r2SCAN+rVV10 predicts that a free-standing (100) slab of nonpolar orthorhombic (Pbcn) ZrO$_2$ with 6 cation layers (indexed on a 5.0 × 5.6 × 5.2 Å cell, in-plane lattice relaxed, with areas as cut, bare) (remark: this method missed its lab check; the Pbcn crystal isn't quite a minimum; the film left that phase as it relaxed, and what it became depends on the search) has a change from the bulk in the spacing between cation layers 1 and 2 (counted from the surface, mean of both faces) of -11.8 %, a change from the bulk in the spacing between cation layers 2 and 3 (counted from the surface, mean of both faces) of 11.8 % and a change from the bulk in the spacing between cation layers 3 and 4 (counted from the surface, mean of both faces) of -10.1 %.
r2SCAN+rVV10 predicts that a free-standing (110) film of 6 cation layers cut from tetragonal (P42/nmc) Hf0.5Zr0.5O2 (indexed on a 3.6 × 3.6 × 5.2 Å cell, Hf and Zr in alternate planes, with 1 × (3 O replaced by 2 N) on each face per 26 Å² cell) (remark: not checked against measurements; it may have no barrier to the lower form; only metastable) has a change from the bulk in the spacing between cation layers 1 and 2 (counted from the face with the higher vacuum level) of -2.8 %, a change from the bulk in the spacing between cation layers 2 and 3 (counted from the face with the higher vacuum level) of 0.7 %, a change from the bulk in the spacing between cation layers 3 and 4 (counted from the face with the higher vacuum level) of 0.2 %, a change from the bulk in the spacing between cation layers 4 and 5 (counted from the face with the higher vacuum level) of 0.1 % and a change from the bulk in the spacing between cation layers 5 and 6 (counted from the face with the higher vacuum level) of -8.4 %.
r2SCAN+rVV10 predicts that an unsupported (110) thin film of fluorite-structured CeO$_2$ (Fm-3m) with 8 cation layers (at +2% biaxial strain, bare) (remark: this method missed its lab check) has a change from the bulk in the spacing between cation layers 1 and 2 (counted from the surface, mean of both faces) of -15.6 %, a change from the bulk in the spacing between cation layers 2 and 3 (counted from the surface, mean of both faces) of 8.7 %, a change from the bulk in the spacing between cation layers 3 and 4 (counted from the surface, mean of both faces) of -4.5 % and a change from the bulk in the spacing between cation layers 4 and 5 (counted from the surface, mean of both faces) of 3.7 %.